Calculated properties

Q: What does LAK on r²SCAN geometries give for a Ga atom (bonded to 4 O at 1.82 to 1.88 Å) (the lower in coupling of 2 such) in a-InGaZnO₄ (low density, 4.75 g/cc) (quenched structure 4, no defects) (remark: such values missed their lab check; a learned potential made the glass)?
A: The C_Q (e²qQ/h) of ⁷¹Ga is 14.2 MHz.